Calculated properties

SnVO4 (space group P-1) | r²SCAN+U | ρ_calc 5.98 g/cm3 | ΔE vs. competing phases 43 meV atom⁻¹
Pt2Sn (space group I4/mmm) | r2SCAN | formation energy per atom -0.41 eV atom⁻¹
WMo2O6 (space group P42/mnm, No. 136) | r²SCAN+U | bulk modulus K 219 GPa
AsSe2 (space group C2), (001) surface | r²SCAN+rVV10 | ionization potential 5.46 eV
LiMg4Sc(PO4)4 (space group P-1, No. 2) | HSE06 | computed lowest direct bandgap 6.57 eV
Gd3Pd4Si4 (space group Immm, No. 71), elements: metals | r²SCAN+rVV10 | formation energy of the most stable exchange antisite pair 1.13 eV
GdMoB4 (space group Pbam, No. 55) | r2SCAN | average volume per atom 10.7 Å3/atom
ordered Mg0.5Cd0.5Te0.5Se0.5 (space group R3m, No. 160) | HSEsol | magnetic moment 0.00 μB/atom
CoNi (space group R-3m, No. 166) | r2SCAN | equilibrium crystal shape (ECS) elongation 1 | Wulff shape flatness 1 | average surface energy γ_avg of the Wulff particle 2.36 J/m^2 | E_form (5 nm NP) 0.215 eV atom⁻¹ | equilibrium crystal shape (ECS) sphericity Ψ 0.94
SrAg4In8 (space group I4/mmm, No. 139), (100) face | RPBE (remark: relaxed again to a volume 9% larger than its try's) | RPBE adsorption energy of H 0.20 eV
Ta2CoSi2 (space group C2/m, No. 12), (31-2) face | r2SCAN | work function φ 4.27 eV
Ba4Zr3O10 (space group I4/mmm, No. 139) | r2SCAN | bulk modulus K 138 GPa
Mg4PdGa3 (space group Pmm2), (110) surface | r2SCAN | surface formation energy 0.80 J/m^2
Ti6C5 (space group C2/m, No. 12), dilute Si solute | r2SCAN | E_sol(Si) 1.68 eV | enthalpy of solution of Si at saturation 3.13 eV | ΔV per Si atom 11.3 Å^3
Hf2ZnSb3 (space group P-4m2, No. 115) | r2SCAN | bulk modulus K 98 GPa
TaSi15B8P8 (space group C2, No. 5) | r2SCAN (remark: the magnetic order is undecided) | highest magnetic moment on any atom 0.29 μ_B | magnetisation μ0M 0.02 T
Ti2Ge (space group I4/mmm, No. 139) | r2SCAN | shear modulus 66 GPa | Young's modulus 169 GPa
RbK2ScV2O8 (space group P-3m1) | HSE06 | computed lowest direct bandgap 4.80 eV
YRhSn (space group P-62m, No. 189) | r2SCAN | magnetic moment 0.00 μB/atom
Sn3S4 (space group C2/m, No. 12), neutral vacant Sn site, Sn-rich limit | r²SCAN+rVV10 | E_f 1.41 eV
Ge2As2Se5 (space group P-3m1, No. 164), (0001) face | r²SCAN+rVV10 | surface formation energy 0.16 J/m^2
FeRh2Se4 (space group C2/m, No. 12) | r²SCAN+rVV10 | computed energy gap 0.00 eV
1T-chromium diselenide | vdW-DF-cx | magnetic moment 0.00 μB/atom
K8Ag8Bi7GaCl40 (space group P-1, No. 2) | HSEsol | computed band gap including spin-orbit coupling 2.78 eV | ρ_calc 3.54 g/cm3 | ΔE vs. competing phases 26 meV atom⁻¹
PbSc16Ge15O56 (space group R-3m, No. 166) | r2SCAN | average volume per atom 10.2 Å3/atom
AgCd2AlTe4 (space group I-42m), Cr on Al's site | r²SCAN+rVV10, against HSE06's band edges | donor ionisation energy (EC − ED) 1.43 eV | acceptor level above the VBM 0.99 eV | deepest defect transition level, from the nearer of the VBM and CBM 0.84 eV
cementite-type Pd3P, (031) face | r2SCAN | surface formation energy 1.28 J/m^2
CuCd2InS4 (space group I-42m, No. 121), (110) face | r²SCAN+rVV10 | surface formation energy 0.62 J/m^2
ordered ZnSnSb0.5P1.5 (space group C2, No. 5) | r²SCAN+rVV10 | average volume per atom 24.3 Å3/atom
SrPd6HgBi4 (space group P-1, No. 2) | r2SCAN | average volume per atom 22.0 Å3/atom
NdNi2Si (space group Cmcm, No. 63) | r2SCAN | average volume per atom 16.6 Å3/atom
V2B3 (space group Cmcm, No. 63), (101) face | r2SCAN | surface formation energy 3.00 J/m^2